La4In5O13 in No. 55 was studied in r2SCAN meta-GGA, where its density of states within about 0.4 eV of the Fermi level equals 0.103 states/eV per atom, its shear modulus (Hill average) equals 56.36 GPa, its Young's modulus (Hill average) equals 149.7 GPa, its Poisson's ratio (Hill average) equals 0.328, its longitudinal speed of sound in a polycrystal equals 5.571 km/s and its transverse speed of sound in a polycrystal equals 2.816 km/s.
Within r2SCAN meta-GGA, Zr5As4 in No. 193 (on the lattice of Zr5Sb4) is found to have a density of states within about 0.4 eV of the Fermi level of 0.597 states/eV per atom.
Within r2SCAN+rVV10, Ni5AgIn9 in No. 157 is found to have a density of states within about 0.4 eV of the Fermi level of 0.287 states/eV per atom.
Within DFT (PBEsol), Hf4CoP in P4/mcc (-2.25% uniaxial strain along [001], other dimensions held) is found to have a density of states within about 0.4 eV of the Fermi level of 0.909 states/eV per atom and a uniaxial stress, positive in tension of -5.458 GPa.
Mn6C2O in P-421m was studied in DFT (PBEsol), where its density of states within about 0.4 eV of the Fermi level equals 0.929 states/eV per atom, its spin polarisation near the Fermi level equals 6.52 %, its largest spin moment on one atom equals 1.870 μB and its energy relative to the P42/mnm order equals 17.08 meV/atom.
Within DFT (PBEsol), HfTa2W8 in C2/m (+0.75% uniaxial strain along [001]) is found to have a density of states within about 0.4 eV of the Fermi level of 0.510 states/eV per atom, an energy relative to the unstrained cell of 0.769 meV/atom and a uniaxial stress, positive in tension of 2.045 GPa.
Ti3IrNi3Si5 in No. 160 was studied in DFT (PBEsol), where its density of states within about 0.4 eV of the Fermi level equals 0.496 states/eV per atom.
Within r2SCAN meta-GGA, BaSrCaFeO6 in No. 129 is found to have a density of states within about 0.4 eV of the Fermi level of 0.340 states/eV per atom, a spin polarisation near the Fermi level of -88.42 %, a largest spin moment on one atom of 2.393 μB and an energy relative to the F-43m order of -6.212 meV/atom.
Within MS-PBEl, WNi5PtCu5 in Cm is found to have a density of states within about 0.4 eV of the Fermi level of 0.615 states/eV per atom.
VAu2 in No. 63 was studied in vdW-DF2, where its density of states within about 0.4 eV of the Fermi level equals 0.857 states/eV per atom and its largest spin moment on one atom equals 2.196 μB.
Y6PbGe3Si4 in P1 (-4.5% biaxial strain in the (001) plane) was studied in DFT (PBEsol), where its density of states within about 0.4 eV of the Fermi level equals 0.407 states/eV per atom, its energy relative to the unstrained cell equals 53.96 meV/atom and its mean in-plane stress, positive in tension equals -9.549 GPa.
Within r2SCAN+rVV10, GaBNSb in No. 156 (at 1.5 GPa) is found to have a density of states within about 0.4 eV of the Fermi level of 0.136 states/eV per atom.
Within EV93, Fe3Pd2Pt4Ni3 in P2/m is found to have a density of states within about 0.4 eV of the Fermi level of 0.856 states/eV per atom, a spin polarisation near the Fermi level of -57.85 % and a largest spin moment on one atom of 3.220 μB.
MoCrSb4 in No. 8 (+2.4% biaxial strain in the (001) plane) was studied in r2SCAN meta-GGA, where its density of states within about 0.4 eV of the Fermi level equals 0.432 states/eV per atom, its largest spin moment on one atom equals 3.238 μB, its energy relative to the unstrained cell equals 11.99 meV/atom and its mean in-plane stress, positive in tension equals 3.450 GPa.
Within HSE06 hybrid DFT, In2BiS4 in No. 74 (remark: doubtful: the average over energy may be far from the value at the Fermi level itself, and can even change the other way) is found to have a density of states within about 0.4 eV of the Fermi level of 0.223 states/eV per atom.
Within DFT (PBEsol), Fe4Co6NiPd5 in P-1 is found to have a density of states within about 0.4 eV of the Fermi level of 1.090 states/eV per atom, a spin polarisation near the Fermi level of -61.10 % and a largest spin moment on one atom of 2.688 μB.
Within r2SCAN meta-GGA, Al8SiCN4S2 in Amm2 (-4.5% uniaxial strain along [100]) is found to have a density of states within about 0.4 eV of the Fermi level of 0.100 states/eV per atom, an energy relative to the unstrained cell of 16.41 meV/atom and a uniaxial stress, positive in tension of -7.689 GPa.
Within DFT (PBEsol), Y4Hf2As5P in No. 8 (-1.2% uniaxial strain along [010]) is found to have a density of states within about 0.4 eV of the Fermi level of 0.283 states/eV per atom, an energy relative to the unstrained cell of 1.358 meV/atom and a uniaxial stress, positive in tension of -1.634 GPa.
SnZr3S4Se4 in No. 156 was studied in rev-vdW-DF2, where its density of states within about 0.4 eV of the Fermi level equals 0.180 states/eV per atom.
Pt4PdCo7 in No. 2 was studied in BEEF-vdW, where its density of states within about 0.4 eV of the Fermi level equals 1.093 states/eV per atom, its spin polarisation near the Fermi level equals -63.95 % and its largest spin moment on one atom equals 1.806 μB.
Within r2SCAN meta-GGA, Fe3In4 in No. 12 (at 12 GPa) is found to have a density of states within about 0.4 eV of the Fermi level of 0.567 states/eV per atom and a largest spin moment on one atom of 2.377 μB.
Ti3GeN2 in P63/mmc was studied in r2SCAN meta-GGA, where its density of states within about 0.4 eV of the Fermi level equals 0.439 states/eV per atom.
Mo2NbPtSe8 in P2/m (at 2 GPa) was studied in r2SCAN+rVV10, where its density of states within about 0.4 eV of the Fermi level equals 0.572 states/eV per atom.
Within DFT (PBEsol), CrRuIrGa in No. 160 (-2% uniaxial strain along [1-100]) (remark: doubtful: the average over energy may be far from the value at the Fermi level itself, and can even change the other way) is found to have a density of states within about 0.4 eV of the Fermi level of 0.529 states/eV per atom.
Within r2SCAN meta-GGA, HfNb3O8 in R-3m (-1% biaxial strain in the (0001) plane) is found to have a density of states within about 0.4 eV of the Fermi level of 0.879 states/eV per atom.
VRu2Ga in No. 123 was studied in BLYP, where its density of states within about 0.4 eV of the Fermi level equals 0.556 states/eV per atom.
Within N12, EuCd2 in No. 74 is found to have a density of states within about 0.4 eV of the Fermi level of 1.580 states/eV per atom, a spin polarisation near the Fermi level of 64.71 % and a largest spin moment on one atom of 6.648 μB.
Sc4Ru3Pd in No. 139 was studied in HSE06 hybrid DFT, where its density of states within about 0.4 eV of the Fermi level equals 0.361 states/eV per atom.
Within MS-B86bl, Ti6RuTeSe in P-62c is found to have a density of states within about 0.4 eV of the Fermi level of 0.884 states/eV per atom.
Within HSE06 hybrid DFT, Nb2PtAl3 in P63/mmc is found to have a density of states within about 0.4 eV of the Fermi level of 0.275 states/eV per atom.
Within DFT (PBEsol), FePd8 in No. 139 (spins alternating (001) planes) is found to have a density of states within about 0.4 eV of the Fermi level of 1.169 states/eV per atom, a largest spin moment on one atom of 3.297 μB and an energy relative to the ferromagnetic start of 48.19 meV per Fe atom.
Within DFT (PBEsol), In5AlAs3Sb3 in Amm2 is found to have a density of states within about 0.4 eV of the Fermi level of 0.354 states/eV per atom.